DFT results

Formula	Symmetry	Functional	Result
BaAg2TiF8	P2/m	r2SCAN	mean electron effective mass 9.50 electron masses
KInSi2O6	C2/c	r2SCAN	mean electron effective mass 0.46 electron masses
La5MgO16Re3	P-1, No. 2	r²SCAN shifted to the HSE06 gap	calculated onset above band gap 0.05 eV; onset of direct absorption at 10 per μm 2.14 eV; direct absorption at 589 nm 7.7 per μm; efficiency of an ideal solar cell 0.5 μm thick by direct absorption 26.3 %
B3C4Gd4	P2/m, No. 10	r2SCAN	resistivity times mean free path along worst axis 94.8 ×10⁻¹⁶ Ω m²
Bi2CrMnO6	P1, No. 1	r²SCAN+U	elastic constant (C11) 250 GPa; elastic constant (C12) 89.5 GPa; elastic constant (C13) 93.0 GPa; elastic constant (C22) 220 GPa; elastic constant (C23) 69.3 GPa; elastic constant (C33) 148 GPa
W5P4	I4/m	r2SCAN	states at the Fermi level per eV per atom of its element (W 5d) 0.45; states at the Fermi level per eV per atom of its element (P 3p) 0.085
CuF9Li2Rb3	P-3m1, No. 164	r2SCAN	calculated whole band gap of the insulating spin 1.52 eV
PPd3Sn2	Cmc21, No. 36	r2SCAN	nearest neighbours (Pd–P) 2.41 Å; nearest neighbours (Pd–Sn) 2.66 Å
MgNiRh4In2	P4/mmm	r2SCAN	unscreened plasma energy of free electrons 4.01 eV; least unscreened plasma energy over polarisations 3.78 eV; lowest plasmon 13.64 eV; plasmonic quality −ε1/ε2 at 633 nm 0.14; sunlight absorbed by an opaque piece 40 %; daylight through a 10 nm film 22 %
F3O2RbW	Imma, No. 74	r2SCAN	energy above hull 12 meV/atom; cohesive energy 5.22 eV/atom; density 4.98 g/cm³; formation energy with spin-orbit coupling -2.780 eV/atom
V12PdSi3	Pmmm	r2SCAN	shear modulus 98.9 GPa; Young's modulus 254 GPa; Poisson ratio 0.29; density 6.40 g/cm³; hydrostatic bulk modulus 199 GPa; universal anisotropy index 0.05
Al9Pd2Sr3	Immm, No. 71	r2SCAN	interband ε2 (0.5 eV) 62; interband ε2 (0.75 eV) 50; interband ε2 (1 eV) 34; interband ε2 (1.25 eV) 32; interband ε2 (1.5 eV) 26; interband ε2 (2 eV) 20